Conduction-band electrons in α-Ca(BH4)2 (Fddd, orthorhombic) was studied in HSE06 with spin–orbit coupling, where its Seebeck coefficient at room temperature and a carrier concentration of 1e+18 cm⁻³ equals -441 μV K⁻¹, its Seebeck coefficient at room temperature and a carrier concentration of 1e+19 cm⁻³ equals -248 μV K⁻¹, its Seebeck coefficient at room temperature and a carrier concentration of 1e+20 cm⁻³ equals -89 μV K⁻¹ and its Seebeck coefficient at room temperature and a carrier concentration of 1e+21 cm⁻³ equals -18 μV K⁻¹.
ZnScInS3 (Cmcm, orthorhombic) was studied in DFT (r2SCAN) (remark: has imaginary modes), where its high-frequency relative permittivity equals 7.62, its refractive index (RI) equals 2.76, its optical anisotropy Δn equals 0.036, its reflectance R (hν < E_g) equals 0.219, its electronic polarizability equals 22.0 Å³ per formula unit and its highest longitudinal-optic (LO) polar mode frequency equals 362 cm-1.
Within r²SCAN+rVV10, Ag2InAlSe4 (I-4) is found to have a root mean square atomic displacement (Se, ∥ c, 298 K) of 0.148 Å and an rms displacement of Se perpendicular to c at 298 K of 0.132 Å.
Conduction-band electrons in Ba3ZnPtO6 (R-3c, rhombohedral) was studied in HSE06 with spin–orbit coupling (remark: The electrons are so heavy that they may hop rather than move in bands, which the calculation assumes), where its Seebeck coefficient at 600 K and a carrier concentration of 1e+18 cm⁻³ equals -830 μV K⁻¹, its Seebeck coefficient at 600 K and a carrier concentration of 1e+19 cm⁻³ equals -632 μV K⁻¹, its Seebeck coefficient at 600 K and a carrier concentration of 1e+20 cm⁻³ equals -434 μV K⁻¹ and its Seebeck coefficient at 600 K and a carrier concentration of 1e+21 cm⁻³ equals -239 μV K⁻¹.
Within DFT (r2SCAN), BaAl2Sb2O7 (R32, rhombohedral) is found to have a conduction-band Fröhlich electron–phonon coupling constant of 4.03, a polaron binding energy for electrons of 174 meV, a hole Fröhlich parameter α_h of 5.20, a binding energy of the hole polaron of 233 meV and an effective LO phonon energy ħω_LO of 41 meV.
PrPS (Pnma, orthorhombic) was studied in DFT (r2SCAN), where its rms vibrational amplitude of Pr in the a direction at 298 K equals 0.073 Å, its u_rms(Pr) along b at 298 K equals 0.071 Å, its root mean square atomic displacement (Pr, ∥ c, 298 K) equals 0.084 Å, its rms vibrational amplitude of P in the a direction at 298 K equals 0.087 Å, its u_rms(P) along b at 298 K equals 0.085 Å and its root mean square atomic displacement (P, ∥ c, 298 K) equals 0.086 Å.
V4SiSe4S4 (F-43m) was studied in DFT (r2SCAN), where its 1D u_rms(V) at 0 K equals 0.044 Å, its 1D u_rms(Si) at 0 K equals 0.046 Å, its 1D u_rms(Se) at 0 K equals 0.040 Å and its 1D u_rms(S) at 0 K equals 0.050 Å.
Within DFT (r2SCAN), sternbergite (AgFe2S3) (calculated at 300 K) is found to have a cutoff frequency for 50% of the phonon heat transport of 25 cm-1 and a cutoff frequency for 90% of the phonon heat transport of 105 cm-1.
Ag2MgSiS4 (I-4, tetragonal) was studied in hybrid DFT (HSE06), where its high-frequency relative permittivity equals 4.96, its refractive index (RI) equals 2.23, its optical anisotropy Δn equals 0.066, its reflectance R (hν < E_g) equals 0.144 and its electronic polarizability equals 23.5 Å³ per formula unit.
Within DFT (r2SCAN), DyRh4B4 (P42/nmc) is found to have a F_vib(50 K) of 53 meV/atom, a F_vib(100 K) of 51 meV/atom, a F_vib(200 K) of 38 meV/atom, a F_vib(298 K) of 17 meV/atom, a F_vib(600 K) of -88 meV/atom and a F_vib(1000 K) of -283 meV/atom.
Electrons in BiMgO3 (P21/c) was studied in r²SCAN with spin–orbit coupling, where its Seebeck coefficient at room temperature and a carrier concentration of 1e+18 cm⁻³ equals -510 μV K⁻¹, its Seebeck coefficient at room temperature and a carrier concentration of 1e+19 cm⁻³ equals -316 μV K⁻¹, its Seebeck coefficient at room temperature and a carrier concentration of 1e+20 cm⁻³ equals -152 μV K⁻¹ and its Seebeck coefficient at room temperature and a carrier concentration of 1e+21 cm⁻³ equals -86 μV K⁻¹.
Conduction-band electrons in LiNbO3-type ZnSnO3 was studied in PBEsol on HSE06 bands, where its maximum phonon energy equals 87 meV.